First-principles data

## CaLaPt₂Ni₆B₂ (P6/mmm, no. 191), neutral point defect La_Pt, calculated in a cell of 36 atoms
r2SCAN results
density of states within about 0.4 eV of the Fermi level: 0.390 states/eV per atom

## CsAgAu₂Se₂ (C2/m, no. 12), neutral point defect Se_Ag, pure-element reservoirs, 36-atom supercell
r2SCAN results
formation energy: 1.41 eV

## Ga₂AlN₂P (100) (Imm2, no. 44), 5.1 Å thick film
r²SCAN+SOC results
electron affinity: 3.92 eV

## Ba₂GeNAs (P2₁/m, no. 11)
LDA results
remark: doubtful: the gap is so narrow that the bands may be crossed or inverted
theoretical smallest direct gap: 0.283 eV